Simulation summary

Mg3ZrPt4 in P4/mmm by r2SCAN meta-GGA → plasma energy 4.94 eV, rms Fermi velocity ⟨v_F²⟩^(1/2) 6.98 ×10⁵ m/s, interconnect figure of merit ρλ 15.3 ×10⁻¹⁶ Ω m², smallest intraband plasma frequency 4.64 eV, largest principal value of ω_p 5.50 eV, resistivity scaling figure of merit ρλ for the best axis 14.5 ×10⁻¹⁶ Ω m²
TaFeB in P-62m by r2SCAN meta-GGA → plasma energy 2.32 eV, rms Fermi velocity ⟨v_F²⟩^(1/2) 2.37 ×10⁵ m/s, interconnect figure of merit ρλ 25.1 ×10⁻¹⁶ Ω m², smallest intraband plasma frequency 1.78 eV, largest principal value of ω_p 3.13 eV, resistivity scaling figure of merit ρλ for the best axis 15.0 ×10⁻¹⁶ Ω m²
LuNiC2 in Amm2 by r2SCAN meta-GGA → plasma energy 3.40 eV, rms Fermi velocity ⟨v_F²⟩^(1/2) 4.76 ×10⁵ m/s, interconnect figure of merit ρλ 21.0 ×10⁻¹⁶ Ω m², smallest intraband plasma frequency 1.88 eV, largest principal value of ω_p 4.92 eV, resistivity scaling figure of merit ρλ for the best axis 9.93 ×10⁻¹⁶ Ω m²
In8GaBi6 in R-3 by r²SCAN+rVV10 → plasma energy 4.20 eV, rms Fermi velocity ⟨v_F²⟩^(1/2) 8.05 ×10⁵ m/s, interconnect figure of merit ρλ 23.9 ×10⁻¹⁶ Ω m², smallest intraband plasma frequency 3.95 eV, largest principal value of ω_p 4.32 eV, resistivity scaling figure of merit ρλ for the best axis 21.9 ×10⁻¹⁶ Ω m²
Sr2NbO4 in I4/mmm by r2SCAN meta-GGA → plasma energy 2.95 eV, rms Fermi velocity ⟨v_F²⟩^(1/2) 4.60 ×10⁵ m/s, interconnect figure of merit ρλ 28.3 ×10⁻¹⁶ Ω m², smallest intraband plasma frequency 0.30 eV, largest principal value of ω_p 3.60 eV, resistivity scaling figure of merit ρλ for the best axis 18.9 ×10⁻¹⁶ Ω m²
Y6SnAs2S3 in C2/m by r2SCAN meta-GGA → plasma energy 3.81 eV, rms Fermi velocity ⟨v_F²⟩^(1/2) 6.56 ×10⁵ m/s, interconnect figure of merit ρλ 23.6 ×10⁻¹⁶ Ω m², smallest intraband plasma frequency 3.74 eV, largest principal value of ω_p 3.93 eV, resistivity scaling figure of merit ρλ for the best axis 22.6 ×10⁻¹⁶ Ω m²
ordered TaGa1.5Al0.5 in C2/m by r2SCAN meta-GGA → plasma energy 3.35 eV, rms Fermi velocity ⟨v_F²⟩^(1/2) 5.05 ×10⁵ m/s, interconnect figure of merit ρλ 23.8 ×10⁻¹⁶ Ω m², smallest intraband plasma frequency 1.97 eV, largest principal value of ω_p 4.22 eV, resistivity scaling figure of merit ρλ for the best axis 15.6 ×10⁻¹⁶ Ω m²
Au3Cd in Pm-3m by r2SCAN meta-GGA → plasma energy 8.56 eV, rms Fermi velocity ⟨v_F²⟩^(1/2) 13.2 ×10⁵ m/s, interconnect figure of merit ρλ 9.04 ×10⁻¹⁶ Ω m²
ScPd2Al in P4/mmm by r2SCAN meta-GGA → plasma energy 5.90 eV, rms Fermi velocity ⟨v_F²⟩^(1/2) 6.71 ×10⁵ m/s, interconnect figure of merit ρλ 9.84 ×10⁻¹⁶ Ω m², smallest intraband plasma frequency 5.77 eV, largest principal value of ω_p 6.16 eV, resistivity scaling figure of merit ρλ for the best axis 8.50 ×10⁻¹⁶ Ω m²
K3Ca2PtO6 in C2/m by r2SCAN meta-GGA → plasma energy 0.76 eV, rms Fermi velocity ⟨v_F²⟩^(1/2) 0.79 ×10⁵ m/s, interconnect figure of merit ρλ 71.6 ×10⁻¹⁶ Ω m², smallest intraband plasma frequency 0.58 eV, largest principal value of ω_p 0.91 eV, resistivity scaling figure of merit ρλ for the best axis 50.4 ×10⁻¹⁶ Ω m²
Y5CS4 in I4/mmm by r2SCAN meta-GGA → plasma energy 4.38 eV, rms Fermi velocity ⟨v_F²⟩^(1/2) 6.80 ×10⁵ m/s, interconnect figure of merit ρλ 18.2 ×10⁻¹⁶ Ω m², smallest intraband plasma frequency 2.90 eV, largest principal value of ω_p 4.95 eV, resistivity scaling figure of merit ρλ for the best axis 14.5 ×10⁻¹⁶ Ω m²
Y3Mg2Au3Cd in Amm2 by r2SCAN meta-GGA → plasma energy 3.91 eV, rms Fermi velocity ⟨v_F²⟩^(1/2) 4.49 ×10⁵ m/s, interconnect figure of merit ρλ 16.1 ×10⁻¹⁶ Ω m², smallest intraband plasma frequency 3.24 eV, largest principal value of ω_p 4.87 eV, resistivity scaling figure of merit ρλ for the best axis 9.47 ×10⁻¹⁶ Ω m²
BaZnP in C2/m by r²SCAN+rVV10 → plasma energy 0.81 eV, rms Fermi velocity ⟨v_F²⟩^(1/2) 2.17 ×10⁵ m/s, interconnect figure of merit ρλ 190 ×10⁻¹⁶ Ω m², smallest intraband plasma frequency 0.50 eV, largest principal value of ω_p 0.95 eV, resistivity scaling figure of merit ρλ for the best axis 150 ×10⁻¹⁶ Ω m²
NpPt5Si in P4/mmm by r2SCAN meta-GGA → plasma energy 2.47 eV, rms Fermi velocity ⟨v_F²⟩^(1/2) 3.16 ×10⁵ m/s, interconnect figure of merit ρλ 28.8 ×10⁻¹⁶ Ω m², smallest intraband plasma frequency 1.64 eV, largest principal value of ω_p 2.80 eV, resistivity scaling figure of merit ρλ for the best axis 22.7 ×10⁻¹⁶ Ω m²
Pd6Ga2Sb in P-62m by r2SCAN meta-GGA → plasma energy 4.98 eV, rms Fermi velocity ⟨v_F²⟩^(1/2) 6.52 ×10⁵ m/s, interconnect figure of merit ρλ 13.9 ×10⁻¹⁶ Ω m², smallest intraband plasma frequency 4.84 eV, largest principal value of ω_p 5.26 eV, resistivity scaling figure of merit ρλ for the best axis 12.0 ×10⁻¹⁶ Ω m²
La3Hf2N6 in I4/mmm by r2SCAN meta-GGA → plasma energy 2.07 eV, rms Fermi velocity ⟨v_F²⟩^(1/2) 3.24 ×10⁵ m/s, interconnect figure of merit ρλ 41.9 ×10⁻¹⁶ Ω m², smallest intraband plasma frequency 0.27 eV, largest principal value of ω_p 2.53 eV, resistivity scaling figure of merit ρλ for the best axis 28.2 ×10⁻¹⁶ Ω m²